compound; space group; case; functional; remark; change in relaxed ideal work of fracture per Ta atom (energy at the new surface minus that in the bulk, negative if embrittling) [eV]; relaxed (W_sep − W_sep,pure)/W_sep,pure [%]
elemental ruthenium; P6₃/mmc; (0001) cleavage through a layer of substitutional Ta on Ru sites, Γ_Ta = 5.26 nm⁻² (1 per 3 primitive 2D cells), cell charge q = 0, cleaved between atomic planes spaced by 2.13 Å; DFT-r2SCAN; this method missed its lab check; -0.28; -4.2